Within DD-PBE0, a V_O filled by two H in amorphous In-Zn-O, In:Zn = 1:3 (7 sampled sites that can trap electrons, Fermi level at the conduction band minimum) (remark: a learned potential made the glass; not checked against measurements) is found to have a share of sites whose stable charge is +2 of 100 %.

Within transition-state theory on RPBE//r2SCAN+rVV10, the reaction Me* + H* → CH4 (ligand's removal by adsorbed hydrogen; following CH4 → Me* + H*) on bare Ir(111) (1.02 nm² cell) (remark: not checked against measurements) is found to have a log10 of the rate constant of crossing the barrier in s⁻¹ (100 °C) of 5.3, a log10 of the rate constant of crossing the barrier in s⁻¹ (200 °C) of 7.0, a log10 of the rate constant of crossing the barrier in s⁻¹ (300 °C) of 8.2 and a log10 of the rate constant of crossing the barrier in s⁻¹ (400 °C) of 9.0.